First-principles data

r2SCAN-L predicts that InCd₃ (Pm3̄m, No. 221) (+2.4% biaxial strain in the (001) plane) has a calculated E_gap of 0.00 eV.
optB88-vdW gives Zn₃Ag₇ (C2/m, No. 12) a calculated E_gap of 0.00 eV.
HISS+SOC predicts that ZnRu₃Ta₈ (P4/mmm, No. 123) has a calculated E_gap of 0.00 eV.
DFT-r2SCAN gives CuTiZr (Cmmm, No. 65) a calculated E_gap of 0.00 eV.
DFT (LDA) gives Ru₂Ir₃Cr (Amm2, No. 38) (-1.5% uniaxial strain along [010]) a calculated E_gap of 0.00 eV.
SCAN0 gives hexagonal GST-147 (+3% shear strain between [0001] and [1-100]) (remark: doubtful) a calculated E_gap of 1.08 eV. Experimentally, GeSb4Te7 (amorphous) has an optical gap of 0.5 eV (film, optical transmission).
DFT-PBEsol gives Ga₃InCo₂Y₄ (Cm, No. 8) (+3% uniaxial strain along [010], other dimensions held) a calculated E_gap of 0.00 eV.
r2SCAN50 predicts that C₁₁H₇N (P2₁, No. 4) (+1.5% biaxial strain in the (001) plane) has a calculated E_gap of 5.72 eV.